Calculated properties

TaN [P-6m2], interstitial oxygen diffusion, highest TS for [001] diffusion, O coordination: 3 N + 6 Ta
functional: r²SCAN
shortest O-N distance: 2.04 Å
shortest O-Ta distance: 2.22 Å
distance of O from the nearest ideal N site: 1.70 Å
length of O's hop: 2.89 Å